DFT results

| Formula | System | Method | Remark | Result |
|---|---|---|---|---|
| a-HfO2 dosed with 7.5 HBr per nm², starting from the bare surface | recoil ejection of Br from the surface, kick along the outward normal to the Br atom, which has no covalent bonds to the surface and lies 2.23 Å below the highest atom, 1.19 nm² cell at 0 K, one trajectory after a recoil of 5.44 eV | r²SCAN molecular dynamics | a learned potential made the glass | outward normal displacement of Br at t = 119.8 fs 3.51 Å; outward normal displacement of Br at t = 142.3 fs 4.02 Å; outward normal displacement of Br at t = 164.8 fs 4.50 Å |
| hydroxylated α-Al2O3(0001), with 15.3 bridging OH per nm², then modified (OH replaced by Br: 0.7 per nm²) | recoil ejection of Br from the surface, kick along the outward normal to the Br atom, which has 1 Br-Al bond to the surface and is outermost, 1.37 nm² cell at 0 K, one trajectory after a recoil of 5.596 eV | r²SCAN molecular dynamics | - | outward normal displacement of Br at t = 14.8 fs 0.54 Å; outward normal displacement of Br at t = 28.3 fs 1.02 Å; outward normal displacement of Br at t = 43.3 fs 1.53 Å; outward normal displacement of Br at t = 58.3 fs 2.02 Å; outward normal displacement of Br at t = 74.8 fs 2.53 Å |